BaIrNiCu (R3m), +1.6% biaxial strain in the (0001) plane
functional: HISS
calculated band gap: 0.0 eV